Computed values

According to DFT-PBEsol, SrHfP2 (space group R3m, no. 160) has an E_form of -1.2 eV atom⁻¹.
At the DFT (r2SCAN) level, a (10-11)-oriented surface of Ti4Ir2Co (space group R-3m, no. 166) (10.9 Å slab) (remark: doubtful) shows a work function of 3.6 eV.
According to DFT-PBEsol, Au incorporated on the Pd sublattice in Mg5PdZn2 (space group Fmmm, no. 69) (sublattice concentration 1/8) has a substitution energy E_sub of -0.1 eV.
According to DFT (r2SCAN), Cs2CuMnCl6 (space group I4/mmm, no. 139) has a mean atomic volume of 26 Å³/atom.
At the DFT (r2SCAN) level, Cu3Sc2InO6 (space group C2/m) shows an E_form of -2.2 eV atom⁻¹.
According to DFT (r2SCAN), Ti2TaAlC2 (space group P-3m1, no. 164) has a lattice parameter along the a axis of 3.077 Å and a lattice parameter c of 18.74 Å.
According to DFT (r2SCAN), CsNaTlBi (space group R3m, no. 160) has a lattice parameter along the a axis of 5.312 Å and a lattice parameter c of 20.70 Å.
According to r2SCAN+SOC, Ga incorporated on the In sublattice in MgZr2In (space group P4/mmm, no. 123) (sublattice concentration 1/8) (remark: doubtful: it includes the strain energy of another functional's geometry) has a substitution energy E_sub of -0.1 eV.